* GaB₄P₅ (Cm, No. 8), under biaxial strain of +2.4% in the (001) plane, other dimensions fixed: PET-OMat-S (machine-learned potential) ΔE vs. the undeformed cell 14.72 meV per atom, mean in-plane stress (negative in compression) 7.090 GPa
* WSnO4 (Pnna), +2% biaxial strain in the (100) plane, other dimensions held: PET-OMAD-S (machine-learned potential) ΔE vs. the undeformed cell 5.914 meV per atom, mean in-plane stress (negative in compression) 3.375 GPa
* Ga₃Al₃N₂P₄ (Cm, No. 8), (010) in-plane biaxial strain of +1.6%: DFT (LDA) (remark: doubtful) ΔE vs. the undeformed cell 5.762 meV per atom
* marcasite-type RuSb₂, under biaxial strain of +2.4% in the (001) plane, other dimensions fixed: SCAN ΔE vs. the undeformed cell 25.61 meV per atom, mean in-plane stress (negative in compression) 7.642 GPa
* wurtzite CuH, under biaxial strain of +2% in the (101̄0) plane, other dimensions fixed: CHGNet 0.3.0 (machine-learned potential) ΔE vs. the undeformed cell 4.919 meV per atom, mean in-plane stress (negative in compression) 5.033 GPa
* SnSe₂O₆ (Pa3̄, No. 205), -0.75% [001] uniaxial strain: PET-MAD-S 1.6 (machine-learned potential) ΔE vs. the undeformed cell 0.063 meV per atom, uniaxial stress (+ tensile, − compressive) -0.196 GPa
* SrSnO3 (P4/mbm), +1.6% biaxial strain in the (001) plane, other dimensions held: DFT (PBE) ΔE vs. the undeformed cell 6.077 meV per atom, mean in-plane stress (negative in compression) 4.527 GPa
* In₂GeSiO₇ (Cm, No. 8), (001) in-plane biaxial strain of +3.6%: DFT (PBEsol) ΔE vs. the undeformed cell 15.49 meV per atom, mean in-plane stress (negative in compression) 5.774 GPa
* Fe₂CoNi₅ (Pmmm, No. 47), under biaxial strain of -2.4% in the (100) plane, other dimensions fixed: MEAM (force field) ΔE vs. the undeformed cell 18.52 meV per atom, mean in-plane stress (negative in compression) -11.66 GPa
* TaNbP2 (Pc), -2% biaxial strain in the (001) plane: PET-OMat-S+D3(BJ) (machine-learned potential) ΔE vs. the undeformed cell 15.56 meV per atom, mean in-plane stress (negative in compression) -8.194 GPa
* InGaAsSb (Pmm2, No. 25), (001) in-plane biaxial strain of +1.5%: PET-OMAD-S (machine-learned potential) ΔE vs. the undeformed cell 2.647 meV per atom, mean in-plane stress (negative in compression) 0.985 GPa
* Zn₁₀SSe₈Te (Cm, No. 8), (001) in-plane biaxial strain of -1%: Stillinger-Weber (force field) ΔE vs. the undeformed cell 1.775 meV per atom, mean in-plane stress (negative in compression) -1.228 GPa